Calculated properties

Ba₆Si (P3̄m1) by DFT (r2SCAN) -> magnetic moment per atom 0.00 μB per atom
CrMg₅As₄ (C2/m) by r2SCAN+rVV10 -> magnetic moment per atom 0.00 μB per atom
PbO2 (Fm-3m) by r2SCAN+rVV10 -> magnetic moment per atom 0.00 μB per atom
Li₉Fe₆CrP₈O₃₂ (Pm) by r2SCAN+U (remark: the magnetic order is undecided) -> magnetic moment per atom 0.05 μB per atom
Cr₂AuSbO₄ (P2₁/c) by r2SCAN+U+rVV10 -> magnetic moment per atom 0.00 μB per atom
Nb₂Sn₂O₅ (P2₁) by r2SCAN+rVV10 -> magnetic moment per atom 0.00 μB per atom
Th₂La (P3̄m1) by r2SCAN+rVV10 -> magnetic moment per atom 0.00 μB per atom
AuNi₃S₄ (R3̄m) by DFT (r2SCAN) -> magnetic moment per atom 0.14 μB per atom